Simulation summary

When a single gas-phase pair of neutral Te and Xe atoms (pair energy minus the sum of the isolated-atom energies, lowest state found) is calculated with scalar-relativistic LDA (remark: not checked against measurements), the pair potential V(r) at r = 1.4 Å is 72.69 eV, the pair potential V(r) at r = 1.5 Å is 50.77 eV, the pair potential V(r) at r = 1.6 Å is 35.21 eV, the pair potential V(r) at r = 1.8 Å is 16.36 eV, the pair potential V(r) at r = 2 Å is 7.113 eV and the pair potential V(r) at r = 2.2 Å is 2.779 eV. We ran scalar-relativistic PBE0 on a single gas-phase pair of neutral Ge and Pt atoms (pair energy minus the sum of the isolated-atom energies, lowest state found) (remark: not checked against measurements; lacks spin-orbit coupling, which matters here) and found that its pair potential V(r) at r = 1.6 Å is 6.003 eV, its pair potential V(r) at r = 1.8 Å is -1.650 eV and its pair potential V(r) at r = 2 Å is -4.193 eV. We ran scalar-relativistic Hartree-Fock on a single gas-phase pair of neutral Co and Tl atoms (pair energy minus the sum of the isolated-atom energies, lowest state found) (remark: not checked against measurements) and found that its pair potential V(r) at r = 0.8 Å is 473.5 eV and its pair potential V(r) at r = 0.9 Å is 294.5 eV. We ran scalar-relativistic r2SCAN on a single gas-phase pair of neutral Kr and Sr atoms (pair energy minus the sum of the isolated-atom energies, lowest state found) (remark: not checked against measurements) and found that its pair potential V(r) at r = 3.5 Å is 0.137 eV, its pair potential V(r) at r = 3.75 Å is 0.087 eV and its pair potential V(r) at r = 4 Å is 0.053 eV. We ran scalar-relativistic PBE0 on a single gas-phase pair of neutral Be and O atoms (pair energy minus the sum of the isolated-atom energies, lowest state found) (remark: not checked against measurements) and found that its pair potential V(r) at r = 0.05 Å is 6743.8 eV, its pair potential V(r) at r = 0.07 Å is 4336.5 eV, its pair potential V(r) at r = 0.1 Å is 2627.2 eV, its pair potential V(r) at r = 0.125 Å is 1870.9 eV, its pair potential V(r) at r = 0.15 Å is 1386.7 eV and its pair potential V(r) at r = 0.2 Å is 818.0 eV. When a single gas-phase pair of neutral Na and Bi atoms (pair energy minus the sum of the isolated-atom energies, lowest state found) is calculated with scalar-relativistic MP2 (remark: not checked against measurements; lacks spin-orbit coupling, which matters here), the pair potential V(r) at r = 1.5 Å is 16.79 eV, the pair potential V(r) at r = 1.6 Å is 11.96 eV, the pair potential V(r) at r = 1.8 Å is 6.027 eV, the pair potential V(r) at r = 2 Å is 2.890 eV, the pair potential V(r) at r = 2.2 Å is 0.923 eV and the pair potential V(r) at r = 2.4 Å is -0.143 eV. When a single gas-phase pair of neutral I and W atoms (pair energy minus the sum of the isolated-atom energies, lowest state found) is calculated with scalar-relativistic CCSD(T) (remark: not checked against measurements; lacks spin-orbit coupling, which matters here), the pair potential V(r) at r = 1.2 Å is 134.3 eV, the pair potential V(r) at r = 1.3 Å is 89.90 eV, the pair potential V(r) at r = 1.4 Å is 60.41 eV, the pair potential V(r) at r = 1.5 Å is 39.54 eV, the pair potential V(r) at r = 1.6 Å is 25.52 eV and the pair potential V(r) at r = 1.8 Å is 9.278 eV. When an isolated pair of neutral O and Sb atoms (lowest electronic state found, relative to the separate atoms) is calculated with scalar-relativistic PBE0 (remark: not checked against measurements), the pair potential V(r) at r = 0.2 Å is 7599.2 eV, the pair potential V(r) at r = 0.25 Å is 4688.4 eV, the pair potential V(r) at r = 0.3 Å is 3078.7 eV, the pair potential V(r) at r = 0.35 Å is 2139.0 eV, the pair potential V(r) at r = 0.4 Å is 1544.9 eV and the pair potential V(r) at r = 0.45 Å is 1131.0 eV.